DFT results

[r²SCAN] (110)-oriented LiScSi2O6 clinopyroxene surface in C2/c: surface energy = 0.93 J/m2
[DD-RSH-CAM with spin-orbit coupling] SrSi7As10 in P1: computed excess of the least direct gap over the band gap by DD-RSH-CAM = 0.23 eV
[r²SCAN] Zn17W18TcN36 in Cm, (001) surface: surface energy = 1.72 J/m2
[r²SCAN] (221)-oriented BaPd3Au2 surface in Cmmm: surface energy = 1.09 J/m2
[r2SCANh] Ag40ScSb7S32 in Cm: computed band gap with spin-orbit coupling = 1.48 eV, density = 6.07 g/cm³, energy above competing phases = 27 meV/atom
[r²SCAN] Lu3Fe4Ge4 in Immm: mean energy of a set of vacancies = 1.60 eV
[r²SCAN] YSiO in P4/nmm: net magnetic moment = 0.00 μB/atom
[r²SCAN] antiperovskite Sc3InN in Pm-3m, (100) surface: adsorption energy of whole H2 in r2SCAN = -0.35 eV